DFT results

compound; space group; system; functional; pairwise interaction energy ΔE_int (positive = repulsive) [eV]
In12Ga3Si2N13; P1; close pair; r2SCAN; -2.889